1. amorphous InGaZnO4 of low density (4.75 g/cm³), O atom (of a hydroxyl; neighbours In at 2.20 Å (which has 4 O), In at 2.25 Å (5 O), In at 2.34 Å (6 O); H at 0.972 Å; 0.97 Å from the defect) at interstitial H (charge +1; as a hydroxyl; nearest metals In at 2.5 Å, In at 2.6 Å, In at 2.7 Å, Zn at 2.9 Å and Ga at 3.2 Å), 1 eV broadening, energy scale calibrated to ZnO's measured peak: r²SCAN with a full core hole (remark: not checked against measurements; a learned potential made the glass) O K-edge absorption cross section at the 1st of 2 peaks 1.48 Mb, O K-edge XANES peak height (absolute cross section, 2nd of 2 peaks) 0.97 Mb
2. amorphous indium-zinc oxide (1:1 In:Zn), O atom (neighbours Zn at 1.93 Å (which has 4 O), In at 2.03 Å (4 O), Zn at 2.05 Å (5 O), Zn at 2.08 Å (4 O); 2.42 Å from the defect) at an O vacancy (charge +2; the missing O was bonded to 2 In and 2 Zn; nearest metals In at 2.4 Å, In at 2.7 Å, Zn at 2.7 Å, Zn at 2.7 Å and Zn at 2.7 Å), broadened by 1 eV, energy scale aligned to the experimental peak of ZnO: LAK with a full core hole on r²SCAN geometries (remark: not checked against measurements; a learned potential made the glass) O K-edge absorption cross section at the 1st of 2 peaks 1.01 Mb, O K-edge XANES peak height (absolute cross section, 2nd of 2 peaks) 0.55 Mb